compound & space group & case & functional & atomic volume [A^3/atom] \\
\hline
ZnMn$_2$Te$_3$ & P$\bar{3}$m1 & - & DFT-LDA & 21 \\
Cu2GaAlO4 & P2/m & at 5 GPa & PBE+D3 & 10 \\